Calculated properties

[r2SCAN+D4] Zn2PN3 (#36), biaxial ε_∥ = +2%, (010) plane: mean electronic dielectric constant ε_∞ = 5.083, zero-frequency electronic refractive index (directional average) = 2.255
[evGW@r2SCAN] MgZn2WN4 (#121): computed minimum direct energy gap = 4.182 eV
[SCAN0] LiScAuIn (#216): computed minimum direct energy gap = 2.104 eV
[HSE06] MgLaZn2Ga (I-4m2) (remark: doubtful: it includes the strain energy of another functional's geometry): heat of formation = -0.41 eV per atom